formula  space group  theory  result
LiRuO₂  C2/m, no. 12  r2SCAN  calculated density 6.29 g/cm3; E_hull (compound itself excluded from the hull) 86 meV/atom; E_coh 4.82 eV per atom
polonium(II) sulfide  P4₂/mmc, no. 131  r2SCAN+rVV10  calculated density 6.35 g/cm3; E_hull (compound itself excluded from the hull) 71 meV/atom; E_coh 2.70 eV per atom; electronic DOS g(E_F) 0.26 per eV per atom
Li4Ba3SrAs4  P-3m1  r2SCAN  calculated density 4.33 g/cm3; E_hull (compound itself excluded from the hull) 0 meV/atom; E_coh 3.33 eV per atom
RbTa₇Mo₂N₁₀  P-6m2, no. 187  PBEsol  calculated density 12.75 g/cm3; E_hull (compound itself excluded from the hull) 43 meV/atom; electronic DOS g(E_F) 0.07 per eV per atom
Sr₂₁Zn₄₁Si₃P₄₀  P3, no. 143  LAK  calculated density 4.34 g/cm3; E_hull (compound itself excluded from the hull) 27 meV/atom
Na₂CaAl₂SiO₄(PO₄)₂  I4₁/acd, no. 142  r2SCAN  calculated density 3.51 g/cm3; E_hull (compound itself excluded from the hull) 24 meV/atom; E_coh 5.74 eV per atom
ThCN  C2/m, no. 12  r2SCAN  calculated density 8.42 g/cm3; E_hull (compound itself excluded from the hull) 30 meV/atom
Ni₃Pt₁₃Cu₂  P31m, no. 157  r2SCAN  calculated density 18.28 g/cm3; E_hull (compound itself excluded from the hull) 25 meV/atom; E_coh 5.41 eV per atom; electronic DOS g(E_F) 0.78 per eV per atom
Ni8GaAl  P63/mmc  r2SCAN  calculated density 8.60 g/cm3; E_hull (compound itself excluded from the hull) 32 meV/atom; E_coh 4.61 eV per atom; electronic DOS g(E_F) 0.98 per eV per atom
La₃BiSe₃  R3c, no. 161  r2SCAN+rVV10  calculated density 7.19 g/cm3; E_hull (compound itself excluded from the hull) 12 meV/atom; E_coh 5.38 eV per atom
PbWTe3  P-1  r2SCAN+rVV10  calculated density 8.62 g/cm3; E_hull (compound itself excluded from the hull) 30 meV/atom; E_coh 4.04 eV per atom; electronic DOS g(E_F) 0.11 per eV per atom
Zn₁₃VO₁₄  P3, no. 143  r2SCAN  calculated density 5.57 g/cm3; E_hull (compound itself excluded from the hull) 48 meV/atom; E_coh 3.93 eV per atom; electronic DOS g(E_F) 0.04 per eV per atom
Ta₂RuAu  Pmma, no. 51  r2SCAN  calculated density 16.42 g/cm3; E_hull (compound itself excluded from the hull) 112 meV/atom; E_coh 6.58 eV per atom; electronic DOS g(E_F) 0.64 per eV per atom
sodium bismuth disulfide  I4₁/amd, no. 141  r2SCAN+rVV10  calculated density 5.35 g/cm3; E_hull (compound itself excluded from the hull) 22 meV/atom; E_coh 3.33 eV per atom
In₄SnSe₂S₆  Cm, no. 8  r2SCAN+rVV10  calculated density 4.90 g/cm3; E_hull (compound itself excluded from the hull) 18 meV/atom; E_coh 3.60 eV per atom
Mg₁₄Pt₁₆Tl₃  P4/mmm, no. 123  r2SCAN  calculated density 12.17 g/cm3; E_hull (compound itself excluded from the hull) 31 meV/atom; E_coh 4.43 eV per atom; electronic DOS g(E_F) 0.24 per eV per atom